Calculated properties

- TiAg₃Y₃Se₈ (space group R3̄m, no. 166): r2SCAN+rVV10 electron effective mass 1.80 m₀
- MnSb₄SeS₆ (space group C2/m, no. 12): r2SCAN+rVV10 electron effective mass 0.22 m₀
- C9H9BrO (space group P21/c): r2SCAN+rVV10 electron effective mass 3.10 m₀
- zirconium oxydifluoride (space group Pnna, no. 52): r²SCAN electron effective mass 2.00 m₀
- C13H7CdNO5 (space group P-1): r2SCAN+rVV10 electron effective mass 5.40 m₀
- Cs3TlMn2Br8 (space group P-3m1): r2SCAN+U+rVV10 electron effective mass 2.80 m₀
- ErPbNaCl₆ (space group P3̄1c, no. 163): r2SCAN+rVV10 electron effective mass 1.30 m₀
- ScMo2O7F (space group P2/c): r²SCAN electron effective mass 1.50 m₀
- Rb2BaSnSe4 (space group I-42m): r2SCAN+rVV10 electron effective mass 0.41 m₀
- TaUKO₆ (space group Imma, no. 74): r²SCAN electron effective mass 28.00 m₀
- Cr₂ZnSe₂S₂ (space group F4̄3m, no. 216): r²SCAN electron effective mass 1.00 m₀
- CsMnSe₂O₈ (space group C2/m, no. 12): r²SCAN electron effective mass 2.70 m₀
- K2LiAsF6 (space group Fm-3m): r²SCAN electron effective mass 1.80 m₀
- ZnCs₂S₂ (space group Ibam, no. 72): r2SCAN+rVV10 electron effective mass 0.30 m₀
- C₆H₄BrCu₂N₅ (space group Cc, no. 9): r2SCAN+rVV10 electron effective mass 5.30 m₀
- Rb3PaU3Te8 (space group R-3m): r2SCAN+rVV10 electron effective mass 4.00 m₀
- Nb₂BaK₂O₇ (space group I4/mmm, no. 139): r²SCAN electron effective mass 0.48 m₀
- Ca3Zr2O7 (space group Cmcm): r²SCAN electron effective mass 0.76 m₀
- Th₂LiNa₃Se₆ (space group C2/m, no. 12): r2SCAN+rVV10 electron effective mass 0.85 m₀
- BaPb3Br4F4 (space group P4mm): r²SCAN electron effective mass 0.55 m₀
- Na10O3Cl4 (space group I4/mmm): r²SCAN electron effective mass 0.41 m₀
- CsPmS₂O₈ (space group P3̄, no. 147): r²SCAN electron effective mass 2.40 m₀
- Bi₄Po₂O₉Br₂ (space group P4mm, no. 99): r2SCAN+rVV10 electron effective mass 0.25 m₀
- Ni₂O₅S (space group C2/m, no. 12): r2SCAN+U electron effective mass 14.00 m₀